DFT results

At the PBEsol level, double perovskite Sr₂AlNbO₆ ((111) plane strained biaxially by +3%) shows an average volume per atom of 12.2 A^3/atom.

At the PBEsol level, YAuIn₅ [No. 123] (remark: without LO-TO splitting) shows a maximum zone-center phonon frequency (no LO-TO splitting) of 161 cm-1.